According to PBEsol, a neutral sulfur vacancy in a sheet of NbS2 (simulation box of 36 atoms) has a mean density of states in a window of roughly ±0.4 eV centred on EF of 0.543 states/eV per atom.
According to PBE, a (11-20)-oriented slab of LiPd (roughly 10 Å in thickness, outermost Li sites occupied by Ag) has a work function of 4.41 eV.